Computed values

According to DD-r²SCANH, Mg2P2O7·2H2O in Imm2 has a theoretical VBM–CBM gap of 10.11 eV.

At the DD-r²SCANH with spin-orbit coupling level, YHSe in P-6m2, #187 shows a theoretical VBM–CBM gap of 2.67 eV.

At the HSEsol level, Cs2PdBr5 in P4/mmm, #123 shows a theoretical VBM–CBM gap of 0.98 eV.

According to HSE06, BaAgSeF in P4/nmm, #129 has a theoretical VBM–CBM gap of 2.24 eV.

According to PBE, RhPd7Se in Amm2, #38 has a theoretical VBM–CBM gap of 0.00 eV.

At the HSEsol level, Ruddlesden–Popper Cs2SnI2Cl2 in I4/mmm, #139 shows a theoretical VBM–CBM gap of 1.91 eV. In experiments on it, the optical gap is 2.62 eV (powder, diffuse reflectance).

According to r2SCAN, Be4ZrN4 in P2/m, #10 has a theoretical VBM–CBM gap of 1.11 eV.

At the HSE06 level, alpha-TeO2 in P41212 shows a theoretical VBM–CBM gap of 4.15 eV. When it is measured, the optical gap is 3.75 eV (α).